{"formula": "3C-SiC", "sg": "No. 216", "case": "barium atom occupying a silicon lattice site (Ba_Si), charge +2, 4 unpaired electrons, no free-carrier scattering, 1e20 defects/cm³", "xc": "PBEsol (partly with r²SCAN force constants) + T-matrix and Boltzmann transport", "remark": "the same calculation in r2SCAN missed its lab check on dopants that give free carriers; leaves out scattering by the defect's spin or reorientation; may not be converged in the phonon mesh", "lattice thermal conductivity at 300 K (with only the defect's mass change) [W/(m K)]": 183}